When the reaction Co(iPr-amd)2 → C16H33CoN4* + H* (by C-H scission; Co(iPr-amd)2 = bis(N,N'-diisopropylacetamidinato)cobalt) on clean ruthenium (0001) surface (1.57 nm² cell, gas at 10 Pa) is calculated with transition-state theory on optB88-vdW//r2SCAN+rVV10 (remark: r2SCAN+rVV10 missed its lab check on sticking probabilities), the log10 kr (reverse reaction, kr in s⁻¹) at 250 °C is 6.4 and the log10 of the reaction probability per surface collision at 250 °C is 0.0.